Simulation summary

optB88-vdW predicts that YCu2Ga3 (P6/mmm) (remark: doubtful: it includes the strain energy of another functional's geometry) has an E_f of -0.34 eV atom⁻¹.